Simulation summary

orthorhombic NbRu$_{5}$ (Cmmm); DFT (PBEsol); polycrystalline transverse sound velocity 3.503 km/s; Debye temperature from elastic constants 482.4 K
monoclinic AlInSSe$_{2}$ (Cc); DFT (PBEsol); polycrystalline transverse sound velocity 1.934 km/s; Debye temperature from elastic constants 216.9 K
Ti2Os (P-3m1); DFT (PBEsol); polycrystalline transverse sound velocity 2.687 km/s; Debye temperature from elastic constants 365.1 K
orthorhombic MoRh$_{2}$ (Immm); HSE06 hybrid DFT; polycrystalline transverse sound velocity 3.430 km/s; Debye temperature from elastic constants 473.0 K